Calculated properties

evGW@r2SCAN gives 4H-GeC (P63mc) (-3% uniaxial strain along [0001]) a theoretical band gap of 2.86 eV.